Relaxed structures from a DFT study of Li on Y's site in YAl3N4 (Cm)

They can include metastable forms and reference structures, such as a clean host or a free molecule. Learned potentials proposed many of the starting structures, and made any amorphous part.

A periodic cell (Al54LiN72Y17, charge -1, atomic moments summing to 0.8 μB), relaxed in r2SCAN with forces of up to 0.10 eV/Å left:
144
Lattice="-6.4205 -3.2708 -10.0826 -5.9223 -11.4476 0.0128 -11.8446 6.5415 0.0256" pbc="T T T"
N -12.179 -13.412 -8.752
N -12.186 -9.973 -8.794
N -12.19 -6.604 -8.756
N -18.115 -4.853 -8.753
N -12.211 -3.287 -8.751
N -18.122 -1.476 -8.788
N -18.076 -8.158 -8.729
N -12.195 0.001 -8.736
N -18.112 1.968 -8.742
N -15.433 -9.829 -8.612
N -21.262 -8.175 -8.559
N -9.534 -8.197 -8.638
N -15.438 -6.532 -8.615
N -21.379 -4.954 -8.607
N -9.537 -4.904 -8.623
N -15.463 -3.237 -8.62
N -9.532 -1.654 -8.622
N -15.465 0.055 -8.619
Al -10.491 -9.868 -8.02
Al -16.382 -8.178 -7.987
Al -22.319 -6.647 -7.975
Al -10.486 -6.557 -8.011
Al -16.415 -4.885 -7.998
Al -10.506 -3.279 -8.002
Al -16.431 -1.571 -8.01
Al -10.483 -0.014 -8.001
Al -16.407 1.751 -7.992
Al -13.654 -9.876 -7.661
Al -7.758 -4.808 -7.666
Al -7.752 -1.739 -7.665
Al -19.591 -1.585 -7.656
Al -19.546 -8.165 -7.601
Al -13.671 -6.567 -7.644
Al -19.591 -4.896 -7.63
Al -13.688 -3.269 -7.635
Al -13.683 0.018 -7.628
N -13.513 -11.518 -6.69
N -13.535 -8.225 -6.67
N -7.609 -6.48 -6.71
N -13.556 -4.925 -6.655
N -19.462 -3.233 -6.67
N -19.435 -6.52 -6.629
N -7.666 -3.273 -6.563
N -13.566 -1.628 -6.642
N -13.515 1.641 -6.63
N -11.036 -9.832 -6.143
N -16.949 -8.174 -6.112
N -11.044 -6.551 -6.133
N -16.967 -4.887 -6.129
N -11.082 -3.277 -6.136
N -5.098 -1.66 -6.131
N -16.982 -1.61 -6.142
N -11.03 -0.012 -6.122
N -16.958 1.659 -6.113
Al -11.912 -11.478 -5.635
Al -11.925 -8.197 -5.628
Al -17.84 -6.53 -5.587
Al -11.948 -4.92 -5.619
Al -17.86 -3.251 -5.614
Al -6.02 -3.268 -5.595
Al -11.95 -1.634 -5.614
Al -17.854 0.032 -5.627
Al -11.912 1.632 -5.602
Y -9.095 -9.813 -5.052
Y -9.094 -6.531 -5.07
Y -9.08 -0.011 -5.067
Y -15.021 -8.171 -5.027
Y -20.926 -6.54 -5.007
Y -15.051 -4.907 -5.028
Y -9.18 -3.271 -5.005
Y -15.069 -1.642 -5.024
Y -15.028 1.637 -5.03
N -8.954 -11.44 -3.696
N -8.98 -8.164 -3.711
N -14.922 -6.535 -3.672
N -8.986 -4.923 -3.683
N -14.925 -3.278 -3.673
N -8.983 -1.62 -3.681
N -14.906 -0.004 -3.682
N -8.982 1.626 -3.705
N -14.889 3.265 -3.674
N -12.242 -8.178 -3.579
N -18.153 -6.543 -3.568
N -6.316 -6.53 -3.599
N -12.241 -4.911 -3.57
N -18.159 -3.258 -3.582
N -6.308 -3.267 -3.563
N -12.24 -1.645 -3.568
N -6.309 -0.003 -3.594
N -12.231 1.627 -3.571
Al -7.269 -8.175 -2.959
Al -7.272 -1.632 -2.951
Al -7.274 1.632 -2.961
Al -13.217 -6.537 -2.934
Al -19.087 -4.901 -2.865
Al -7.275 -4.904 -2.95
Al -13.222 -3.28 -2.934
Al -13.2 -0.006 -2.942
Al -13.18 3.274 -2.932
Al -10.457 -8.18 -2.592
Al -10.469 -4.921 -2.575
Al -4.528 -3.265 -2.591
Al -10.47 -1.63 -2.577
Al -16.392 -0.002 -2.57
Al -4.517 0.002 -2.605
Al -10.466 1.64 -2.587
Al -16.408 -6.498 -2.54
Al -16.412 -3.313 -2.54
N -10.324 -9.813 -1.607
N -10.345 -6.555 -1.586
N -4.41 -4.9 -1.616
N -10.346 -3.276 -1.595
N -16.285 -1.63 -1.585
N -4.398 -1.626 -1.614
N -10.339 0.001 -1.6
N -10.357 3.266 -1.6
N -16.367 -4.905 -1.524
N -7.817 -8.187 -1.086
N -13.788 -6.53 -1.072
N -7.838 -4.913 -1.08
N -13.792 -3.281 -1.073
N -7.834 -1.633 -1.079
N -13.764 -0.002 -1.074
N -1.856 0.002 -1.08
N -7.836 1.642 -1.089
N -13.736 3.279 -1.061
Al -8.682 -9.868 -0.583
Al -8.715 -6.567 -0.568
Al -8.724 -3.276 -0.569
Al -14.659 -1.636 -0.565
Al -2.757 -1.579 -0.592
Al -8.725 0.005 -0.573
Al -14.635 1.653 -0.563
Al -8.737 3.28 -0.579
Al -14.755 -4.904 -0.533
Li -17.827 -4.904 -0.127
Y -5.899 -8.45 0.008
Y -11.859 -6.53 0.017
Y -5.9 -5.007 -0.002
Y -11.862 -3.244 0.01
Y -5.893 -1.675 -0.003
Y -11.835 0.096 0.009
Y -5.896 1.635 -0.009
Y -11.816 3.546 0.02

A periodic cell (Al54LiN72Y17, charge +1, atomic moments summing to 0.7 μB), relaxed in r2SCAN with forces of up to 0.12 eV/Å left:
144
Lattice="-6.4205 -3.2708 -10.0826 -5.9223 -11.4476 0.0128 -11.8446 6.5415 0.0256" pbc="T T T"
Y -12.31 -11.895 -9.974
Y -18.229 0.446 -9.955
N -12.188 -10.082 -8.836
N -18.06 -8.15 -8.754
N -12.202 -6.64 -8.776
N -18.129 -4.82 -8.778
N -12.251 -3.294 -8.785
N -18.131 -1.368 -8.825
N -12.212 -0.001 -8.75
N -9.548 -8.211 -8.65
N -6.251 -3.977 -8.662
N -6.251 -2.565 -8.662
N -15.437 -9.842 -8.624
N -21.173 -8.173 -8.584
N -15.448 -6.527 -8.633
N -21.411 -4.997 -8.62
N -9.556 -4.893 -8.634
N -15.489 -3.215 -8.634
N -9.551 -1.676 -8.635
N -15.505 0.105 -8.635
Al -10.503 -9.895 -8.038
Al -16.378 -8.175 -8.006
Al -10.512 -6.582 -8.02
Al -16.429 -4.872 -8.013
Al -10.572 -3.284 -8.013
Al -16.444 -1.547 -8.025
Al -10.505 -0.005 -8.01
Al -16.241 1.799 -7.956
Al -22.154 -6.69 -7.944
Al -13.665 -9.909 -7.705
Al -13.689 -6.583 -7.67
Al -19.606 -1.557 -7.695
Al -19.476 -8.16 -7.587
Al -19.573 -4.881 -7.632
Al -7.892 -4.746 -7.611
Al -13.712 -3.272 -7.649
Al -7.885 -1.807 -7.611
Al -13.675 0.024 -7.623
N -13.498 -11.588 -6.771
N -7.593 -6.414 -6.785
N -13.54 -8.265 -6.705
N -13.58 -4.943 -6.673
N -19.475 -3.197 -6.698
N -13.59 -1.622 -6.658
N -19.462 -6.504 -6.628
N -13.544 1.644 -6.617
N -7.746 -3.276 -6.48
N -11.049 -9.854 -6.174
N -11.129 -3.282 -6.162
N -5.109 -1.689 -6.199
N -17.003 -1.592 -6.168
N -16.961 1.687 -6.172
N -16.977 -8.169 -6.126
N -11.039 -6.566 -6.141
N -16.988 -4.875 -6.142
N -11.034 -0.01 -6.127
Al -11.914 -11.493 -5.676
Al -17.851 0.046 -5.661
Al -11.936 -8.213 -5.648
Al -17.852 -6.519 -5.589
Al -11.972 -4.94 -5.638
Al -6.056 -3.269 -5.574
Al -17.873 -3.237 -5.631
Al -11.974 -1.628 -5.625
Al -11.922 1.633 -5.589
Y -9.111 -9.804 -5.067
Y -15.037 -8.166 -5.058
Y -9.073 -6.541 -5.089
Y -9.065 0.011 -5.09
Y -15.069 -4.905 -5.035
Y -15.091 -1.646 -5.035
Y -15.038 1.632 -4.987
Y -15.02 4.892 -5.004
Y -9.287 -3.272 -4.941
N -8.98 -11.436 -3.714
N -8.971 -8.166 -3.707
N -14.952 -6.543 -3.676
N -8.996 -4.956 -3.686
N -14.945 -3.274 -3.671
N -9.004 -1.583 -3.692
N -14.931 -0.029 -3.666
N -9.025 1.647 -3.715
N -12.258 -8.184 -3.604
N -18.172 -6.533 -3.574
N -6.316 -6.526 -3.623
N -12.254 -4.921 -3.588
N -18.168 -3.26 -3.594
N -6.313 -3.265 -3.576
N -12.254 -1.646 -3.586
N -6.334 -0.004 -3.636
N -12.257 1.629 -3.568
N -14.886 3.267 -3.639
Al -13.232 -6.543 -2.957
Al -7.286 -4.913 -2.956
Al -13.225 -3.281 -2.951
Al -7.294 -1.624 -2.963
Al -7.307 1.644 -2.982
Al -7.256 -8.178 -2.948
Al -19.113 -4.896 -2.909
Al -13.215 -0.018 -2.94
Al -13.169 3.276 -2.902
Al -10.474 -8.18 -2.614
Al -16.434 -6.501 -2.552
Al -10.48 -4.946 -2.573
Al -16.431 -3.304 -2.552
Al -4.549 -3.266 -2.586
Al -10.49 -1.612 -2.579
Al -4.548 0.005 -2.625
Al -10.502 1.65 -2.581
Al -16.412 -0.012 -2.55
N -10.338 -9.814 -1.624
N -10.338 -6.578 -1.587
N -4.413 -4.893 -1.612
N -10.353 -3.281 -1.626
N -4.413 -1.619 -1.624
N -10.368 0.009 -1.601
N -16.361 -4.902 -1.519
N -16.359 -1.644 -1.526
N -10.445 3.286 -1.548
N -7.759 -8.213 -1.05
N -13.799 -6.535 -1.097
N -7.837 -4.923 -1.088
N -13.795 -3.273 -1.091
N -7.856 -1.63 -1.097
N -13.784 -0.008 -1.071
N -1.868 0.001 -1.098
N -7.876 1.657 -1.108
N -13.686 3.301 -1.011
Al -8.712 -9.863 -0.61
Al -8.706 -6.586 -0.571
Al -14.718 -4.9 -0.576
Al -8.735 -3.285 -0.587
Al -14.676 -1.641 -0.579
Al -2.788 -1.582 -0.612
Al -8.75 0.008 -0.585
Al -14.635 1.663 -0.562
Al -8.769 3.292 -0.604
Li -17.871 -4.907 -0.4
Y -11.867 -6.524 -0.001
Y -5.905 -5.066 -0.01
Y -11.857 -3.227 -0.009
Y -5.924 -1.699 -0.021
Y -11.849 0.156 0.003
Y -5.933 1.634 -0.036

A periodic cell (Al27LiN36Y8, charge +2), relaxed in HSE06 with forces of up to 0.19 eV/Å left:
72
Lattice="0 -9.8123 0 9.1326 0 5.0285 -8.6343 -4.9061 5.0669" pbc="T T T"
Y 0.044 -6.828 0.167
Y 0.045 -2.978 0.165
N 0.132 -4.903 1.117
N 0.16 -10.438 1.469
N 0.161 -9.186 1.467
Al 1.813 -4.904 2.005
Al 2.155 -8.29 2.126
Al 2.152 -1.518 2.127
Al -1.338 -4.905 2.295
Al -1.535 -11.306 2.505
Al -1.537 -8.318 2.504
N -1.137 -6.612 3.22
N -1.137 -3.2 3.223
N 4.772 -4.906 3.424
N 4.692 -8.194 3.477
N 4.692 -1.619 3.478
N -1.36 -9.812 3.617
N 1.282 -8.23 3.83
N 1.28 -1.579 3.831
N 1.292 -4.905 3.859
N -4.712 -9.811 4.004
N -4.607 -6.547 3.972
N -4.609 -3.263 3.972
Al 0.43 -6.553 4.363
Al 0.429 -3.258 4.365
Al -5.565 -11.476 4.462
Al 0.348 -9.811 4.52
Al 6.353 -8.222 4.459
Al -5.563 -8.147 4.463
Al -5.542 -4.906 4.468
Al 6.42 -4.905 4.48
Al 6.353 -1.589 4.461
Y -2.618 -6.549 4.983
Y 3.225 -4.908 5.016
Y -2.621 -3.268 4.984
Y 3.176 -11.429 5.093
Y 3.177 -8.198 5.092
Y -2.848 -9.813 5.218
N -2.499 -4.909 6.318
N -2.54 -11.527 6.434
N -2.54 -8.102 6.434
N 0.126 -6.55 6.424
N 3.326 -6.532 6.39
N 0.128 -3.263 6.426
N 3.326 -3.283 6.39
N -5.896 -11.494 6.498
N 5.975 -11.41 6.508
N 0.097 -9.812 6.527
N 3.261 -9.814 6.458
N 5.973 -8.213 6.508
N -5.897 -8.125 6.499
N -5.6 -4.905 6.53
N 6.009 -4.905 6.483
Al 5.033 -6.527 7.127
Al -0.811 -4.906 7.108
Al 5.033 -3.284 7.127
Al -0.815 -11.477 7.173
Al 4.964 -9.812 7.176
Al -0.815 -8.148 7.173
Al 1.843 -6.502 7.519
Al -3.892 -4.907 7.518
Al 1.843 -3.313 7.521
Al -3.976 -11.48 7.575
Al 1.79 -9.813 7.606
Al -3.976 -8.145 7.574
N 1.886 -11.492 8.567
N 1.888 -8.136 8.567
N 1.937 -4.908 8.553
N -1.386 -4.905 8.982
N -1.329 -11.488 9.083
N -1.329 -8.134 9.083
Li 0.386 -4.905 9.541

A periodic cell (Al27LiN36Y8, charge +1, net moment 1 μB), relaxed in HSE06 with forces of up to 0.49 eV/Å left:
72
Lattice="0 -9.8123 0 9.1326 0 5.0285 -8.6343 -4.9061 5.0669" pbc="T T T"
Y 0.044 -6.85 0.146
Y 0.044 -2.973 0.144
N 0.132 -4.912 1.109
N 0.155 -9.117 1.418
N 0.155 -0.71 1.42
Al 1.8 -4.912 2.004
Al 2.004 -8.342 2.108
Al 2.004 -1.482 2.109
Al -1.32 -4.916 2.291
Al -1.452 -11.295 2.466
Al -1.454 -8.351 2.467
N -1.115 -6.624 3.215
N -1.115 -3.208 3.217
N 4.758 -4.917 3.402
N 4.719 -8.208 3.47
N 4.719 -1.628 3.47
N -1.333 -9.823 3.618
N 1.298 -8.232 3.894
N 1.297 -4.912 3.869
N 1.297 -1.593 3.895
N -4.711 -9.818 4.012
N -4.604 -6.552 3.974
N -4.606 -3.272 3.972
Al 0.443 -6.565 4.378
Al 0.442 -3.26 4.38
Al -5.565 -11.488 4.47
Al 0.361 -9.819 4.536
Al 6.366 -8.238 4.451
Al -5.565 -8.15 4.471
Al -5.555 -4.913 4.481
Al 6.414 -4.913 4.461
Al 6.365 -1.589 4.451
Y -2.605 -6.562 4.965
Y 3.233 -4.916 5.013
Y -2.607 -3.27 4.965
Y 3.205 -11.435 5.079
Y 3.206 -8.206 5.078
Y -2.832 -9.823 5.201
N -2.512 -4.916 6.301
N -2.557 -11.536 6.424
N -2.558 -8.11 6.423
N 0.115 -6.555 6.43
N 3.333 -6.542 6.387
N 0.117 -3.272 6.432
N 3.333 -3.289 6.386
N -5.924 -11.523 6.505
N 0.086 -9.82 6.541
N 3.276 -9.821 6.457
N 5.995 -8.222 6.513
N -5.924 -8.113 6.506
N -5.633 -4.912 6.543
N 6.014 -4.914 6.478
N 5.996 -1.606 6.511
Al 5.044 -6.543 7.123
Al -0.822 -4.914 7.116
Al 5.044 -3.285 7.122
Al -0.83 -11.484 7.17
Al 4.986 -9.82 7.174
Al -0.83 -8.156 7.17
Al -4.017 -11.507 7.549
Al -4.017 -8.14 7.549
Al 1.845 -6.509 7.516
Al -3.918 -4.918 7.503
Al 1.845 -3.328 7.517
Al 1.798 -9.824 7.597
N 1.937 -4.919 8.541
N 1.899 -11.503 8.553
N 1.899 -8.146 8.554
N -1.377 -4.913 8.968
N -1.333 -11.492 9.071
N -1.333 -8.146 9.071
Li 0.402 -4.913 9.641

A periodic cell (Al27LiN36Y8), relaxed in HSE06:
72
Lattice="0 -9.8123 0 9.1326 0 5.0285 -8.6343 -4.9061 5.0669" pbc="T T T"
Y 0.044 -6.869 0.13
Y 0.044 -2.954 0.128
N 0.132 -4.912 1.111
N 0.142 -9.012 1.345
N 0.141 -0.815 1.346
Al 1.787 -4.912 2.005
Al 1.895 -8.372 2.104
Al 1.895 -1.455 2.105
Al -1.302 -4.915 2.296
Al -1.375 -11.278 2.443
Al -1.376 -8.365 2.443
N -1.107 -6.619 3.23
N -1.107 -3.211 3.232
N 4.752 -4.917 3.397
N 4.733 -8.206 3.468
N 4.733 -1.628 3.467
N -1.31 -9.821 3.626
N 1.305 -11.41 3.943
N 1.306 -8.227 3.942
N 1.301 -4.913 3.884
N -4.706 -9.819 4.017
N -4.607 -6.552 3.977
N -4.609 -3.273 3.976
Al 6.378 -8.243 4.45
Al 0.445 -6.568 4.396
Al 0.445 -3.258 4.397
Al 6.376 -1.585 4.45
Al -5.567 -11.488 4.482
Al -5.565 -8.151 4.482
Al -5.572 -4.914 4.493
Al 6.412 -4.914 4.457
Al 0.371 -9.819 4.551
Y -2.606 -6.568 4.958
Y 3.237 -4.914 5.014
Y -2.608 -3.268 4.959
Y 3.224 -11.436 5.074
Y 3.224 -8.206 5.074
Y -2.819 -9.822 5.186
N -2.524 -4.917 6.293
N -2.567 -11.533 6.419
N -2.568 -8.113 6.419
N 0.108 -6.554 6.441
N 3.342 -6.543 6.383
N 0.109 -3.275 6.441
N 3.342 -3.287 6.384
N -5.938 -11.528 6.513
N 3.291 -9.821 6.455
N 6.011 -8.221 6.52
N -5.937 -8.109 6.514
N 6.018 -4.913 6.481
N 6.011 -1.606 6.519
N 0.081 -9.82 6.553
N -5.662 -4.914 6.559
Al 5.054 -6.551 7.124
Al -0.832 -4.914 7.126
Al 5.053 -3.277 7.124
Al -0.84 -11.484 7.171
Al 5.006 -9.819 7.173
Al -0.84 -8.157 7.171
Al -4.04 -11.513 7.537
Al -4.041 -8.134 7.537
Al 1.85 -6.506 7.514
Al -3.938 -4.917 7.498
Al 1.85 -3.329 7.516
Al 1.808 -9.823 7.592
N 1.911 -11.501 8.542
N 1.912 -8.146 8.542
N 1.942 -4.918 8.522
N -1.384 -4.914 8.957
N -1.339 -11.489 9.063
N -1.339 -8.15 9.063
Li 0.411 -4.912 9.708

A periodic cell (Al27LiN36Y8, charge -2), relaxed in HSE06 with forces of up to 0.18 eV/Å left:
72
Lattice="0 -9.8123 0 9.1326 0 5.0285 -8.6343 -4.9061 5.0669" pbc="T T T"
N 0.141 -8.293 1.27
N 0.141 -4.907 1.267
N 0.142 -1.518 1.269
Al 1.798 -8.247 2.032
Al 1.83 -4.905 2.045
Al 1.798 -1.562 2.031
Al -1.288 -8.232 2.391
Al -1.309 -4.907 2.413
Al -1.288 -1.581 2.388
N -1.206 -6.553 3.407
N 4.712 -4.907 3.428
N -1.206 -3.26 3.407
N -1.221 -9.814 3.474
N 4.742 -8.175 3.451
N 4.742 -1.638 3.45
N 1.287 -4.904 3.932
N -4.634 -9.81 3.961
N 1.291 -8.181 3.951
N -4.641 -6.531 3.981
N -4.641 -3.274 3.981
N 1.292 -1.627 3.952
Al -5.529 -11.449 4.479
Al 0.398 -9.811 4.468
Al -5.528 -8.171 4.479
Al 6.389 -8.226 4.469
Al 0.395 -6.547 4.455
Al -5.623 -4.904 4.518
Al 6.344 -4.905 4.451
Al 0.395 -3.261 4.454
Al 6.388 -1.584 4.47
Li 9.1 -9.81 5.02
Y 3.224 -8.169 5.036
Y -2.692 -6.527 5.04
Y 3.21 -4.908 5.04
Y -2.692 -3.286 5.04
Y 3.226 -1.641 5.036
Y -8.609 -11.56 5.058
Y -2.715 -9.813 5.051
Y -8.611 -8.063 5.054
N -2.568 -11.458 6.386
N 3.349 -9.812 6.366
N -2.567 -8.169 6.386
N 3.339 -6.53 6.388
N -2.527 -4.907 6.402
N 3.338 -3.282 6.388
N -5.824 -11.458 6.52
N 0.096 -9.812 6.514
N -5.823 -8.164 6.52
N 6.011 -8.173 6.514
N 0.104 -6.549 6.5
N 6.018 -4.904 6.498
N 0.104 -3.262 6.5
N 6.011 -1.634 6.514
N -5.747 -4.905 6.563
Al -0.86 -11.455 7.144
Al 5.059 -9.809 7.115
Al -0.859 -8.169 7.145
Al 5.05 -6.539 7.131
Al 5.049 -3.27 7.133
Al -0.82 -4.906 7.224
Al -4.042 -11.463 7.512
Al 1.876 -9.812 7.503
Al -4.042 -8.163 7.512
Al 1.86 -6.499 7.544
Al -4.006 -4.907 7.527
Al 1.858 -3.313 7.544
N 2.01 -11.446 8.468
N 2.011 -8.178 8.468
N 1.912 -4.906 8.544
N -1.421 -11.447 9.009
N -1.422 -8.174 9.009
N -1.364 -4.905 9.042

A periodic cell (Al27LiN36Y8, charge -1, net moment 1 μB), relaxed in HSE06 with forces of up to 0.28 eV/Å left:
72
Lattice="0 -9.8123 0 9.1326 0 5.0285 -8.6343 -4.9061 5.0669" pbc="T T T"
Y 0.028 -6.709 0.016
Y 0.029 -3.103 0.017
N 0.139 -4.907 1.217
N 0.146 -8.472 1.297
N 0.146 -1.339 1.296
Al 1.821 -4.905 2.039
Al 1.851 -8.28 2.071
Al 1.85 -1.529 2.07
Al -1.336 -11.357 2.418
Al -1.337 -8.268 2.42
Al -1.311 -4.907 2.377
N -1.175 -6.568 3.35
N 4.725 -4.907 3.415
N -1.174 -3.245 3.35
N -1.248 -9.813 3.518
N 4.737 -8.183 3.455
N 4.737 -1.632 3.454
N 1.292 -4.904 3.918
N 1.299 -11.427 3.951
N -4.654 -9.809 3.98
N 1.299 -8.194 3.951
N -4.631 -6.532 3.98
N -4.632 -3.274 3.979
Al 0.412 -6.55 4.441
Al 0.412 -3.259 4.44
Al -5.535 -11.458 4.474
Al 0.39 -9.811 4.498
Al -5.536 -8.162 4.475
Al 6.381 -8.226 4.457
Al -5.61 -4.904 4.508
Al 6.363 -4.905 4.451
Al 6.381 -1.584 4.457
Y -2.662 -6.539 5.016
Y 3.223 -4.906 5.029
Y -2.662 -3.275 5.016
Y -2.742 -9.814 5.096
Y 3.226 -8.172 5.052
Y 3.226 -1.639 5.051
N -2.57 -11.479 6.396
N 3.334 -9.812 6.392
N -2.57 -8.15 6.396
N 3.339 -6.529 6.389
N -2.529 -4.907 6.365
N 3.339 -3.282 6.388
N -5.862 -11.476 6.517
N 0.093 -9.811 6.52
N 6.011 -8.185 6.513
N -5.862 -8.146 6.518
N 0.105 -6.545 6.479
N 6.017 -4.904 6.492
N 0.106 -3.266 6.479
N 6.012 -1.622 6.511
N -5.724 -4.905 6.563
Al -0.852 -11.461 7.145
Al 5.042 -9.81 7.134
Al -0.852 -8.162 7.145
Al 5.05 -6.538 7.129
Al 5.05 -3.27 7.128
Al -0.828 -4.905 7.189
Al -4.045 -11.476 7.518
Al 1.855 -9.813 7.522
Al -4.046 -8.152 7.518
Al 1.853 -6.497 7.529
Al -3.984 -4.907 7.515
Al 1.853 -3.317 7.529
N 1.978 -11.457 8.487
N 1.977 -8.169 8.487
N 1.914 -4.907 8.539
N -1.391 -11.453 9.019
N -1.391 -8.167 9.02
N -1.37 -4.904 9.015
Li 0.44 -4.905 9.931

A periodic cell (Al27LiN36Y8, charge +2), relaxed in DD-RSH-CAM with forces of up to 0.25 eV/Å left:
72
Lattice="0 -9.8123 0 9.1326 0 5.0285 -8.6343 -4.9061 5.0669" pbc="T T T"
Y 0.045 -6.82 0.16
Y 0.046 -2.986 0.158
N 0.125 -4.904 1.121
N 0.151 -10.43 1.468
N 0.151 -9.193 1.465
Al 1.804 -4.904 2.004
Al 2.156 -8.289 2.129
Al 2.153 -1.518 2.129
Al -1.339 -4.905 2.301
Al -1.539 -11.305 2.507
Al -1.541 -8.32 2.507
N -1.139 -6.616 3.225
N -1.139 -3.196 3.228
N 4.777 -4.906 3.432
N 4.7 -8.195 3.477
N 4.7 -1.619 3.478
N -1.355 -9.812 3.618
N 1.286 -8.228 3.832
N 1.285 -1.581 3.833
N 1.287 -4.905 3.856
N -4.712 -9.811 4.007
N -4.61 -6.547 3.972
N -4.611 -3.261 3.971
Al 0.428 -6.556 4.358
Al 0.428 -3.255 4.359
Al -5.567 -11.475 4.461
Al 0.353 -9.811 4.516
Al 6.357 -8.224 4.455
Al -5.565 -8.148 4.462
Al -5.542 -4.905 4.461
Al 6.42 -4.905 4.485
Al 6.357 -1.587 4.457
Y -2.623 -6.548 4.986
Y 3.219 -4.908 5.013
Y -2.626 -3.27 4.987
Y 3.182 -11.429 5.092
Y 3.182 -8.197 5.091
Y -2.845 -9.812 5.215
N -2.502 -4.909 6.317
N -2.539 -11.523 6.434
N -2.539 -8.106 6.434
N 0.124 -6.549 6.431
N 3.326 -6.532 6.386
N 0.126 -3.264 6.432
N 3.326 -3.283 6.386
N -5.904 -11.494 6.497
N 5.973 -11.409 6.515
N 0.098 -9.812 6.529
N 3.263 -9.814 6.457
N 5.97 -8.215 6.515
N -5.906 -8.125 6.498
N -5.602 -4.905 6.537
N 6.009 -4.905 6.491
Al 5.027 -6.527 7.127
Al -0.817 -4.906 7.105
Al 5.027 -3.285 7.127
Al -0.816 -11.477 7.171
Al 4.96 -9.812 7.179
Al -0.816 -8.148 7.171
Al 1.847 -6.503 7.518
Al -3.891 -4.907 7.519
Al 1.848 -3.312 7.518
Al -3.959 -11.479 7.583
Al 1.794 -9.813 7.602
Al -3.959 -8.146 7.583
N 1.944 -4.908 8.545
N 1.89 -11.49 8.564
N 1.892 -8.137 8.564
N -1.385 -4.905 8.979
N -1.331 -11.488 9.083
N -1.33 -8.134 9.083
Li 0.39 -4.905 9.523

A periodic cell (Al27LiN36Y8, charge +1, net moment 1 μB), relaxed in DD-RSH-CAM with forces of up to 0.10 eV/Å left:
72
Lattice="0 -9.8123 0 9.1326 0 5.0285 -8.6343 -4.9061 5.0669" pbc="T T T"
Y 0.045 -6.848 0.144
Y 0.045 -2.975 0.141
N 0.125 -4.912 1.108
N 0.152 -9.129 1.418
N 0.151 -0.699 1.419
Al 1.789 -4.913 2.004
Al 2.001 -8.346 2.107
Al 2 -1.481 2.108
Al -1.319 -4.913 2.293
Al -1.454 -11.286 2.469
Al -1.454 -8.354 2.468
N -1.117 -6.625 3.219
N -1.117 -3.202 3.221
N 4.764 -4.914 3.414
N 4.724 -8.206 3.472
N 4.724 -1.624 3.472
N -1.335 -9.82 3.624
N 1.3 -8.233 3.893
N 1.292 -4.914 3.868
N 1.3 -1.596 3.895
N -4.711 -9.82 4.013
N -4.607 -6.556 3.974
N -4.608 -3.271 3.973
Al 6.37 -8.241 4.445
Al 0.44 -6.57 4.372
Al 0.439 -3.259 4.373
Al 6.37 -1.588 4.446
Al -5.569 -11.487 4.47
Al 0.362 -9.821 4.528
Al -5.568 -8.153 4.471
Al -5.552 -4.915 4.472
Al 6.417 -4.914 4.466
Y -2.611 -6.565 4.968
Y 3.224 -4.916 5.012
Y -2.613 -3.268 4.969
Y 3.208 -11.437 5.079
Y 3.208 -8.206 5.078
Y -2.833 -9.823 5.198
N -2.514 -4.917 6.299
N -2.555 -11.532 6.425
N -2.556 -8.114 6.424
N 0.113 -6.556 6.435
N 3.336 -6.542 6.382
N 0.114 -3.275 6.437
N 3.336 -3.289 6.382
N -5.937 -11.524 6.502
N 5.996 -11.415 6.518
N 0.089 -9.821 6.54
N 3.276 -9.822 6.452
N 5.995 -8.225 6.519
N -5.937 -8.114 6.504
N -5.633 -4.914 6.549
N 6.015 -4.914 6.486
Al 5.041 -6.545 7.125
Al -0.827 -4.916 7.115
Al 5.04 -3.284 7.125
Al -0.829 -11.484 7.168
Al 4.98 -9.82 7.175
Al -0.83 -8.159 7.168
Al 1.851 -6.507 7.513
Al -3.916 -4.915 7.503
Al 1.851 -3.324 7.514
Al -3.997 -11.503 7.561
Al 1.803 -9.822 7.593
Al -3.998 -8.139 7.56
N 1.945 -4.916 8.533
N 1.9 -11.5 8.552
N 1.901 -8.143 8.552
N -1.376 -4.914 8.967
N -1.332 -11.494 9.071
N -1.332 -8.146 9.071
Li 0.406 -4.912 9.626

A periodic cell (Al27LiN36Y8), relaxed in DD-RSH-CAM:
72
Lattice="0 -9.8123 0 9.1326 0 5.0285 -8.6343 -4.9061 5.0669" pbc="T T T"
Y 0.045 -6.862 0.123
Y 0.045 -2.962 0.122
N 0.128 -4.912 1.118
N 0.14 -9.011 1.349
N 0.14 -0.816 1.35
Al 1.783 -4.912 2.007
Al 1.891 -8.375 2.104
Al 1.891 -1.452 2.105
Al -1.302 -4.915 2.301
Al -1.374 -11.277 2.445
Al -1.374 -8.366 2.445
N -1.11 -6.62 3.237
N -1.11 -3.21 3.239
N 4.753 -4.917 3.403
N 4.737 -8.205 3.467
N 4.737 -1.629 3.467
N -1.307 -9.821 3.624
N 1.306 -11.411 3.943
N 1.306 -8.226 3.942
N 1.299 -4.913 3.884
N -4.705 -9.819 4.014
N -4.609 -6.552 3.977
N -4.611 -3.273 3.976
Al 6.379 -8.244 4.445
Al 0.441 -6.569 4.393
Al 0.442 -3.257 4.394
Al 6.378 -1.584 4.446
Al -5.567 -11.487 4.479
Al 0.371 -9.819 4.545
Al -5.565 -8.152 4.478
Al -5.574 -4.914 4.492
Al 6.411 -4.914 4.457
Y -2.611 -6.567 4.963
Y 3.235 -4.914 5.016
Y -2.613 -3.269 4.964
Y 3.225 -11.438 5.072
Y 3.225 -8.205 5.072
Y -2.817 -9.821 5.18
N -2.526 -4.917 6.296
N -2.567 -11.528 6.416
N 3.293 -9.822 6.449
N -2.568 -8.118 6.417
N 0.106 -6.554 6.446
N 3.343 -6.543 6.381
N 0.108 -3.275 6.446
N 3.342 -3.287 6.383
N -5.94 -11.528 6.513
N 6.011 -8.221 6.524
N -5.939 -8.109 6.514
N 6.018 -4.913 6.487
N 6.01 -1.606 6.523
N 0.082 -9.82 6.552
N -5.664 -4.914 6.565
Al 5.05 -6.551 7.125
Al -0.836 -4.914 7.126
Al 5.05 -3.276 7.125
Al -0.842 -11.483 7.167
Al 5.003 -9.819 7.17
Al -0.843 -8.159 7.167
Al -4.03 -11.512 7.539
Al -4.032 -8.135 7.54
Al 1.855 -6.506 7.515
Al -3.938 -4.917 7.5
Al 1.855 -3.329 7.516
Al 1.814 -9.823 7.586
N 1.916 -11.499 8.54
N 1.917 -8.147 8.54
N 1.945 -4.918 8.52
N -1.384 -4.914 8.956
N -1.339 -11.488 9.06
N -1.34 -8.151 9.06
Li 0.413 -4.912 9.713
